With r²SCAN, against HSE06's band edges, we obtain for Na(Ca) in monoclinic CaAgHgScO4 (P2/m, monoclinic) a dopant acceptor ionization energy EA − EV of 0.53 eV and a depth of the deepest CTL from the closest band edge of 0.53 eV.